Simulation summary

Nb6Pd7 (R-3m) / r2SCAN / shear modulus 75 GPa / Young's modulus 199 GPa
Hg2GeSe4 (I-4) / r2SCAN / formation energy -0.29 eV per atom
Rb$_{4}$SiS$_{4}$ (P4$_{2}$/nmc, no. 137) / r2SCAN+rVV10 / density 2.97 g/cm³ / energy above competing phases 20 meV/atom / cohesive energy 3.63 eV/atom
wolframite-type scandium orthotantalate / r2SCAN+rVV10 / volume 11.6 Å³ per atom